Calculated properties

Task: estimate the DFT (PBEsol) result for an aluminum-on-silicon substitution (next to 2 Ge, 1 Pd and 5 Pt) in PdPt3GeSi3 (Pm) (dopant: Al, 8.33%).
Answer: lattice constant a 5.617 Å, lattice constant b 3.586 Å, lattice constant c 6.038 Å, mean distance from the doped site to its 8 nearest neighbours 2.654 Å and change in volume per atom 0.192 %

Q: What does DFT (PBE) give for a boron-on-silicon substitution in ordered Sn0.5Si0.5O2 (Cmmm) (1-in-4 replacement)?
A: The lattice constant a is 6.292 Å, the lattice constant b is 6.517 Å, the lattice constant c is 3.097 Å, the mean distance from the doped site to its 6 nearest neighbours is 1.949 Å and the change in volume per atom is 3.543 %.

Task: estimate the DFT-LDA result for the NiPtCoFe (110) surface (P4mm) (film thickness 5.5 Å) (remark: doubtful).
Answer: density of states within about 0.2 eV of the Fermi level 1.299 states/eV per atom and largest spin moment on one atom 2.899 μB

Task: estimate the DFT (PBE) result for HfLi3Na5O6 (R3) (remark: doubtful).
Answer: hole mass (harmonic mean over directions) 5.581 m_e